DFT results

compound	space group	system	theory	remark	result	expt.
BaPdSnSi2	I4mm	Au substituting for Pd, 1 in 5	r²SCAN	-	DOS near E$_{F}$ (about ±0.4 eV) 0.316 states/eV per atom	-
trigonal BaCa$_{3}$Pd$_{8}$	P3m1, No. 156	neutral N interstitial defect, 36-atom cell, from the pure elements	GGA-PBEsol	-	defect formation enthalpy ΔH$_{f}$ 0.5 eV	-
monoclinic C$_{2}$OZr$_{4}$	C2/m, No. 12	-	SevenNet-l3i5 (machine-learned potential)	-	lowest q = 0 optical phonon frequency ν$_{opt}$ (minus sign if imaginary) 138.2 cm^-1	-
Pd6InBi2	-	(10-10) film, about 13 Å thick (on the ordered crystal's own axes), with Ni for the outermost Pd	r²SCAN	-	vacuum work function 4.3 eV	-
hexagonal STi	P6$_{3}$/mmc, No. 194	-	GGA-PBEsol	-	formation energy from the elements -1.6 eV per atom	formation enthalpy = -65 kcal/mol (298 K)
In6P5As	Pmm2	neutral In vacancy (site 2 of 4), 24-atom cell, from the pure elements	LAK	doubtful: it includes the strain energy of another functional's geometry	defect formation enthalpy ΔH$_{f}$ 5.0 eV	-
rhombohedral Mg$_{4}$O$_{7}$Zn$_{3}$	R3, No. 146	neutral O vacancy (site 1 of 3), 28-atom cell, from the pure elements	r²SCAN	-	defect formation enthalpy ΔH$_{f}$ 6.0 eV	-
(010) monoclinic O$_{3}$PbTi surface	C2/m, No. 12	3.8 Å film	r²SCAN	-	E$_{vac}$ − E$_{CBM}$ 2.5 eV	-